Simulation summary

RbBa2Sr2BiCu2O8 (space group P-1); DFT (r2SCAN); formation enthalpy -2.02 eV per atom
Th3Ta2N7 (space group I4/mmm, no. 139); DFT (r2SCAN); formation enthalpy -1.61 eV per atom
ScMn2Fe4In2Sn4 (space group Cmmm, no. 65); DFT (r2SCAN); formation enthalpy -0.12 eV per atom
Ca7Cu8NiO16 (space group Amm2, no. 38); r2SCAN+U; formation enthalpy -1.88 eV per atom
AgInGeS4 (space group Pnma, no. 62); DFT (r2SCAN); formation enthalpy -0.44 eV per atom
GeOsSe (space group Pmn21, no. 31); r2SCAN+rVV10; formation enthalpy -0.18 eV per atom
HoScB4 (space group P6/mmm); DFT (r2SCAN); formation enthalpy -0.79 eV per atom
Ti3Sn8GeO16 (space group C222, no. 21); DFT (r2SCAN); formation enthalpy -2.03 eV per atom
Hf5SiN3 (space group P63mc); DFT (r2SCAN); formation enthalpy -1.42 eV per atom
Ge2MoN4 (space group P63/mmc, no. 194); r2SCANh; formation enthalpy -0.35 eV per atom
NaCaMgZrCo3Si3 (space group P4mm, no. 99); r2SCAN+rVV10; formation enthalpy -0.51 eV per atom
RbSrRu4As4 (space group P4/mmm, no. 123); DFT (r2SCAN); formation enthalpy -0.63 eV per atom
Cs2Ta2Te3S3 (space group Amm2, no. 38); r2SCAN+rVV10; formation enthalpy -1.05 eV per atom
MnGa4 (space group Im-3m); DFT (r2SCAN); formation enthalpy -0.14 eV per atom
LaY2Hf6N9 (space group P-31m, no. 162); DFT (r2SCAN); formation enthalpy -1.88 eV per atom
Cr2B9P13 (space group R3m, no. 160); hybrid DFT (HSE06); formation enthalpy -0.37 eV per atom